cyclo[CCHCHCH(O)CHCH]_ad + O_ad → cyclo[CCCHCH(O)CHCH]_ad + OH_ad on the (101̄5) surface of Ru by rev-vdW-DF2 (remark: not checked against measurements) => ΔE_rxn (species adsorbed separately) 0.30 eV